First-principles data

- wurtzite GaN [P63mc], interstitial Ir, charge +2, spin 1/2, about Cs symmetry, nucleus: Ga with 3 N at 1.86 to 2.08 Å and 1 Ir at 2.33 Å, 2.33 Å from the atom with the most spin, mean of 2 alike: HSE06 hybrid DFT (remark: this charge is never the stable one) quadrupole coupling eQVzz/h of ⁶⁹Ga 62.7 MHz, field-gradient asymmetry η 0.71, net spin on the atom (in its Voronoi cell) -0.001 electrons, net s spin on the atom (in its PAW sphere) -0.001 electrons, net d spin on the atom (in its PAW sphere) -0.001 electrons